{"compound": "Ba3SiO4Te", "space_group": "P1", "method": "PBE", "V/N [A^3/atom]": 25.0}
{"compound": "MnCr2O6 (manganese chromium oxide)", "space_group": "P4_2/mnm", "method": "r²SCAN+rVV10", "V/N [A^3/atom]": 9.3}